Calculated properties

Within rev-vdW-DF2, a neutral germanium vacancy defect (Vac_Ge) (site 5 of 5) in Si6CGe5 in #6 (24-atom host supercell) is found to have a DOS within ~0.4 eV of EF of 0.211 states/eV per atom.
intermetallic Mg6GaAl in #123 was studied in DFT-r2SCAN, where its DOS within ~0.4 eV of EF equals 0.393 states/eV per atom.
ZrTi4N5 (zirconium titanium nitride) in #87 was studied in DFT (LDA), where its DOS within ~0.4 eV of EF equals 0.426 states/eV per atom.
A neutral Sr vacancy in SrRhGe2Si in I4mm (45-atom cell) was studied in DFT-r2SCAN, where its DOS within ~0.4 eV of EF equals 0.385 states/eV per atom.
Within HSEsol, Ru2BaBP in #107 is found to have a DOS within ~0.4 eV of EF of 0.196 states/eV per atom.
A neutral platinum antisite on the germanium site (Pt_Ge) in ScPtGe (scandium platinum germanide) in #62 (24-atom host supercell) was studied in optB88-vdW, where its DOS within ~0.4 eV of EF equals 0.502 states/eV per atom.
Within DFT-HSE06, a neutral titanium antisite on the zinc site (Ti_Zn) in intermetallic TiNbZn4 in #216 (24-atom host supercell) is found to have a DOS within ~0.4 eV of EF of 0.728 states/eV per atom.
Within DFT-PBEsol, a neutral titanium antisite on the tungsten site (Ti_W) in Hf2WTiC4 (hafnium tungsten titanium carbide) in #160 (32-atom host supercell) is found to have a DOS within ~0.4 eV of EF of 0.237 states/eV per atom.
A neutral cobalt vacancy defect (Vac_Co) (next to 6 Al and 6 Co) in intermetallic Co2AgAl2 in #160 (35-atom host supercell) was studied in DFT-PBEsol, where its DOS within ~0.4 eV of EF equals 0.761 states/eV per atom, its DOS spin polarization near EF equals -32.73 %, its total magnetic moment per cell equals 10.56 μB and its maximum atom-resolved spin moment equals 1.197 μB.
Within DFT-PBEsol, a substitutional magnesium impurity at the niobium site (Mg_Nb) in AlB2-type niobium diboride (1 of 8 replaced) is found to have a DOS within ~0.4 eV of EF of 0.291 states/eV per atom.
SrLa2InN (strontium lanthanum indium nitride) in #123 was studied in r2SCAN+D3(BJ)-ATM, where its DOS within ~0.4 eV of EF equals 0.493 states/eV per atom.
Within DFT-HSE06, S substituting for Se (4-fold site) in Mo6BiSe8 in R-3 (1 in 16) (remark: doubtful: the cells may differ in a second way, such as a distortion that only some of them made, so their differences needn't come from the stated change) is found to have a DOS within ~0.4 eV of EF of 0.302 states/eV per atom.
A substitutional copper impurity at the gallium site (Cu_Ga) in intermetallic Ba2GaAl in #160 (1 of 7 replaced) was studied in DFT-PBEsol, where its DOS within ~0.4 eV of EF equals 0.994 states/eV per atom.
Within DFT-HSE06, Ga substituting for In in Ti5In2 in C2/m (1 in 8) is found to have a DOS within ~0.4 eV of EF of 0.627 states/eV per atom.
Within DFT-r2SCAN, U2N2Te in #164 is found to have a DOS within ~0.4 eV of EF of 0.834 states/eV per atom, a DOS spin polarization near EF of 98.96 % and a maximum atom-resolved spin moment of 1.611 μB.
Within HISS, La2VIr4Si3 (lanthanum vanadium iridium silicide) in #115 is found to have a DOS within ~0.4 eV of EF of 0.356 states/eV per atom, a DOS spin polarization near EF of -8.60 % and a maximum atom-resolved spin moment of 1.810 μB.
Within TM, a neutral hafnium vacancy defect (Vac_Hf) (8-fold site) in intermetallic Hf5In3 in #193 (32-atom host supercell) is found to have a DOS within ~0.4 eV of EF of 0.894 states/eV per atom.
intermetallic Mg4Pt2PdAu in #166 was studied in rev-vdW-DF2, where its DOS within ~0.4 eV of EF equals 0.332 states/eV per atom.
Sc substituting for Ti in Ti2Nb3Ge3 in P63/mcm (1 in 8) was studied in DFT-r2SCAN (remark: doubtful: the cells may differ in a second way, such as a distortion that only some of them made, so their differences needn't come from the stated change), where its DOS within ~0.4 eV of EF equals 0.751 states/eV per atom.
Within HISS, Al substituting for Au in A15 V3Au in Pm-3n (1 in 8) is found to have a DOS within ~0.4 eV of EF of 0.571 states/eV per atom.
Within r2SCAN+rVV10, Ba substituting for Sr in SrYNi2Ge4 in C2 (1 in 4) is found to have a DOS within ~0.4 eV of EF of 0.399 states/eV per atom.
A neutral vanadium antisite on the cobalt site in V2Mn3CoSi2 (vanadium manganese cobalt silicide) in #160 (32-atom host supercell) was studied in DFT-PBEsol, where its DOS within ~0.4 eV of EF equals 0.620 states/eV per atom, its DOS spin polarization near EF equals -3.36 %, its total magnetic moment per cell equals 1.29 μB and its maximum atom-resolved spin moment equals 0.438 μB.
TaCuGe (tantalum copper germanide) in #62 was studied in DFT-PBEsol, where its DOS within ~0.4 eV of EF equals 0.240 states/eV per atom, its modulus of rigidity (Hill average) equals 82.92 GPa, its VRH-averaged elastic modulus E equals 217.3 GPa, its ν_VRH equals 0.311, its polycrystalline longitudinal sound velocity equals 4.971 km/s and its shear sound speed (polycrystalline) equals 2.606 km/s.
A substitutional phosphorus impurity at the carbon site (P_C) (next to 5 Nb) in NbTiCN in #187 (16.7% P doping) was studied in BLYP, where its DOS within ~0.4 eV of EF equals 0.487 states/eV per atom.
Within HSE06+D3(BJ), a neutral sulfur vacancy defect (Vac_S) (site 3 of 4) in Ta2NbWS8 (tantalum niobium tungsten sulfide) in #187 (36-atom host supercell) is found to have a DOS within ~0.4 eV of EF of 0.356 states/eV per atom.
A neutral La vacancy (site 5 of 5) in La14InSn in P4/mmm (32-atom cell) was studied in DFT-PBEsol, where its DOS within ~0.4 eV of EF equals 1.333 states/eV per atom.
Ca2AgIn5 in I4/mmm was studied in DFT-PBEsol, where its DOS within ~0.4 eV of EF equals 0.470 states/eV per atom.
Within HSEsol, a neutral magnesium antisite on the gold site (Mg_Au) in intermetallic MgSc2Au in #123 (32-atom host supercell) is found to have a DOS within ~0.4 eV of EF of 0.387 states/eV per atom.
Within vdW-DF3-opt2, a substitutional bismuth impurity at the titanium site (Bi_Ti) (site 2 of 2) in D024 Pd3Ti (1 of 12 replaced) (remark: doubtful: the average over energy may be far from the value at the Fermi level itself, and can even change the other way) is found to have a DOS within ~0.4 eV of EF of 0.472 states/eV per atom.
Within HSE03, a substitutional tin impurity at the aluminum site (Sn_Al) in intermetallic YSc2Al in #99 (1 of 8 replaced) is found to have a DOS within ~0.4 eV of EF of 0.999 states/eV per atom.
Pd4Ru4SbAs3 in #215 was studied in MS-B86bl, where its DOS within ~0.4 eV of EF equals 0.541 states/eV per atom and its excess enthalpy over a mechanical mixture of F-43m RuPdSb and F-43m RuPdAs equals 11.93 meV per atom.
SrCoO2Br in Cmcm was studied in r2SCAN+rVV10, where its DOS within ~0.4 eV of EF equals 0.096 states/eV per atom, its DOS spin polarization near EF equals -99.98 % and its maximum atom-resolved spin moment equals 1.717 μB.